[r2SCAN+rVV10] K3MgIn3Cl8 (No. 166): quadrupole coupling size (Mg) = 0.121 MHz, highest NQR line (Mg) = 0.036 MHz, field gradient Vzz (In) = 2.87 ×10²¹ V/m², field gradient's asymmetry (In) = 0.61, quadrupole coupling size (In) = 53.5 MHz, highest NQR line (In) = 8.64 MHz
[r2SCAN] Sc5As4Te (No. 71): field gradient Vzz (Te) = -6.16 ×10²¹ V/m², field gradient's asymmetry (Te) = 0.50
[r2SCAN] Co3S4 (cobalt(II,III) sulfide) (No. 12): largest spin moment within a sphere = 0.46 μB, mean spin splitting in the top 1 eV of filled states = 0.031 eV, mean spin splitting in the bottom 1 eV of empty states = 0.039 eV, largest spin polarisation of a current = 50 %, best other order less best altermagnet = -0.9 meV per magnetic atom
[r2SCAN] ZrRhAu2 (I4/mmm): colour CIELAB (L*) = 79, colour CIELAB (a*) = 0.00, colour CIELAB (b*) = -3, colour CIELAB (C*) = 3
[r2SCAN+rVV10] (NH3OH)2SiF6·2H2O (No. 15): distance to the next valence band = 0.00 eV
[r2SCAN] NdMg12 (No. 139) (remark: metallic, and in good metals electrons carry most of the heat): electronic thermal conductivity by Wiedemann Franz at 300 K = 58 W/(m K), bulk over shear modulus = 1.29, longitudinal sound speed = 5.96 km/s, transverse sound speed = 3.68 km/s, mean sound speed = 4.06 km/s, Debye temperature = 420 K, minimum lattice thermal conductivity = 0.89 W/(m K)
[HSE06] Sr8NiMn2N8 (No. 12): calculated band gap = 0.83 eV
[r2SCAN+U+rVV10] LiTi3Cl8 (Cm): electron mass (along b) = 0.75 m_e
[r2SCAN] BaY2Ni4Ga2 (No. 12): colour CIELAB (L*) = 78, colour CIELAB (a*) = 0.00, colour CIELAB (b*) = 2, colour CIELAB (C*) = 2
[r2SCAN] HfAu4Al3 (No. 166): resistivity times mean free path along worst axis = 18.7 ×10⁻¹⁶ Ω m²
[r2SCAN] Sr5In5Sn (No. 187): elastic constant (C11) = 54.9 GPa, elastic constant (C12) = 23.6 GPa, elastic constant (C13) = 22.3 GPa, elastic constant (C33) = 62.3 GPa, elastic constant (C44) = 15.6 GPa
[r2SCAN+U] KBaUO4 (I4mm): energy above hull = 0.0 meV/atom, density = 6.20 g/cm³
[r2SCAN] LaCoC2 (No. 76): mean Bader basin volume (La) = 19.2 Å³, mean Bader basin volume (Co) = 13.0 Å³, mean Bader basin volume (C) = 10.9 Å³
[r2SCAN+U] Ni6OF11 (Cm): elastic constant (C46) = 15.9 GPa
[r2SCAN+rVV10] BaPdSnSb (No. 63): mean Bader basin volume (Ba) = 27.4 Å³, mean Bader basin volume (Pd) = 23.7 Å³, mean Bader basin volume (Sn) = 24.6 Å³, mean Bader basin volume (Sb) = 35.1 Å³
[r2SCAN+rVV10] Fr3Rb(TeO3)2 (No. 164): electrons per atom (filled shells, Rb 4p) = 6.0, band centre from the valence band top (filled shells, Rb 4p) = -8.78 eV, electrons per atom (filled shells, Te 5s) = 1.2, band centre from the valence band top (filled shells, Te 5s) = -7.95 eV, electrons per atom (filled shells, Te 5p) = 2.1, band centre from the valence band top (filled shells, Te 5p) = -3.42 eV